[harmonic transition-state theory on rev-vdW-DF2] reaction RuCp2* → Ru(cyclo[CCHCHCHCH])(Cp)* + H* on Ru(0001) precovered with 5.0 O per nm², surface cell area 1.59 nm² (remark: this method missed its lab check on clean surfaces' barriers; may be too fast, as any rise to the separated fragments isn't counted): log10 of the forward rate constant in s⁻¹ (200 °C) = 10.9, log10 of the forward rate constant in s⁻¹ (300 °C) = 11.2, log10 of the forward rate constant in s⁻¹ (400 °C) = 11.4
[harmonic transition-state theory on optB88-vdW//rev-vdW-DF2] the reaction H2O* + Cl* → HCl* + OH* on Ir(111) (remark: the same calculation in rev-vdW-DF2 missed its lab check on barriers): log10 of the forward rate constant in s⁻¹ (200 °C, per site at unit coverages) = -0.7, log10 of the forward rate constant in s⁻¹ (300 °C, per site at unit coverages) = 1.8, log10 of the forward rate constant in s⁻¹ (400 °C, per site at unit coverages) = 3.5, log10 of the backward rate constant in s⁻¹ (300 °C, per site at unit coverages) = 12.2
[harmonic transition-state theory on rev-vdW-DF2] detachment of one carbon atom from a C4* star to form CCC* and C* on Rh(111), star-C4: three bare carbon atoms around a fourth (remark: this method missed its lab check on barriers): log10 of the forward rate constant in s⁻¹ (200 °C) = 6.8, log10 of the forward rate constant in s⁻¹ (300 °C) = 8.0, log10 of the forward rate constant in s⁻¹ (400 °C) = 8.8, log10 of the backward rate constant in s⁻¹ (300 °C, per site at unit coverages) = 1.4
[harmonic transition-state theory on RPBE//rev-vdW-DF2] surface reaction HCOOH(ads) + O(ads) → HCOO(ads) + OH(ads) on Mo(111): log10 of the forward rate constant in s⁻¹ (200 °C, per site at unit coverages) = 13.0, log10 of the forward rate constant in s⁻¹ (300 °C, per site at unit coverages) = 13.1, log10 of the forward rate constant in s⁻¹ (400 °C, per site at unit coverages) = 13.1, log10 of the backward rate constant in s⁻¹ (300 °C, per site at unit coverages) = 6.9
[harmonic transition-state theory on rev-vdW-DF2] surface reaction SiI2OCH(CH3)2_ads → CH3CH(CH3)O_ads + SiI2_ads on C54 TiSi2(111), Si termination (remark: this method missed its lab check on barriers): log10 of the forward rate constant in s⁻¹ (200 °C) = 7.1, log10 of the forward rate constant in s⁻¹ (300 °C) = 8.2, log10 of the forward rate constant in s⁻¹ (400 °C) = 8.9, log10 of the backward rate constant in s⁻¹ (300 °C, per site at unit coverages) = 10.0
[harmonic transition-state theory on r²SCAN+rVV10//rev-vdW-DF2] loss of one H atom from adsorbed CHCHCHCHCHC to the Ni(111) surface, leaving CHCHCCHCHC* and H* (remark: the same calculation in rev-vdW-DF2 missed its lab check on barriers): log10 of the forward rate constant in s⁻¹ (200 °C) = 7.4, log10 of the forward rate constant in s⁻¹ (300 °C) = 8.5, log10 of the forward rate constant in s⁻¹ (400 °C) = 9.2, log10 of the backward rate constant in s⁻¹ (300 °C, per site at unit coverages) = 8.0
[harmonic transition-state theory on rev-vdW-DF2] scission of C2H6* into C2H5* and H* on the (011) face of PtSi terminated by Si (axes b < a < c) (remark: this method missed its lab check on barriers): log10 of the forward rate constant in s⁻¹ (200 °C) = 0.2, log10 of the forward rate constant in s⁻¹ (300 °C) = 2.0, log10 of the forward rate constant in s⁻¹ (400 °C) = 3.4, log10 of the backward rate constant in s⁻¹ (300 °C, per site at unit coverages) = -6.0, log10 of the reaction probability per collision from the gas (300 °C) = -9.9
[harmonic transition-state theory on RPBE//rev-vdW-DF2] the reaction TaCl5* + H* → TaCl4* + HCl* on Al-terminated Al3Ta(110) (remark: only an estimate, as no saddle converged): log10 of the forward rate constant in s⁻¹ (200 °C, per site at unit coverages) = -0.1, log10 of the forward rate constant in s⁻¹ (300 °C, per site at unit coverages) = 2.0, log10 of the forward rate constant in s⁻¹ (400 °C, per site at unit coverages) = 3.5